DFT results

HSE gives Fe2PdO5 (C2/c) an electronic dielectric constant of 7.55, a n of 2.75, a birefringence Δn of 0.210, a reflectance in the transparent region below the gap of 0.218 and an electronic polarizability of 13.9 Å³ per formula unit.